Calculated properties

r2SCAN ΔSCF on r2SCAN+rVV10 geometries gives a surface N atom (bonded to H and Si, and to Hf of the adsorbate; accepting an H bond from N, donating an H bond to N; 0.1 Å above the adsorbate-free surface's top heavy atom) beside the adsorbed product of the step N-Hf(C5H5)(NMe2)2* + N2H4 → N-Hf(C5H5)(NMe2)(NHNH2)* + HNMe2 (earlier: HfCp(NMe2)3 binds at N-H and loses NMe2 as HNMe2) on β-Si₃N₄(0001) surface with 6.0 NH₂ and 6.0 NH groups per nm² (θ = 0.67 nm⁻²) (remark: its lab check passed, but had no case like this; the product may have lower forms) a binding energy Eb of the nitrogen 1s level with respect to the vacuum level of the surface without adsorbates (calibrated to one measured line) of 400.34 eV, a N 1s relative binding energy (substrate line set to zero) of -0.08 eV, a N 1s initial-state shift vs. the substrate line of -0.06 eV and a final-state contribution to the N 1s core-level shift relative to the substrate peak of -0.02 eV. ωB97M-V/SMD//B3LYP-D4 predicts that the second transition state for cleavage of the Si–O bond in the SiO₂ cluster model Si(OSiH₃)₃-OH by H₂PO₄⁻ in water (3 further explicit waters, etchant at 1 mol/L, associative path; at this point: Si-O breaks and H transfer) has a WBI of the Si–O bond to the leaving group of 0.45, an IAO-derived charge of the silicon center of 1.86 e and an IAO partial charge of the leaving oxygen atom of -0.77 e.